Compound; Symmetry; System; Method; k_stretch(Sn–O) for the 6th nearest O [eV/Å²]; k_stretch(Sn–O) for the 7th nearest O [eV/Å²]
monoclinic ZrO₂; P2₁/c; Sn substituting for Zr, neutral charge state; hybrid DFT (HSE06); 0.6; -2.4